First-principles data

KAuICl (R3m) by SevenNet-0 (machine-learned potential) (remark: without LO-TO splitting) -> highest Γ-point phonon frequency 301 1/cm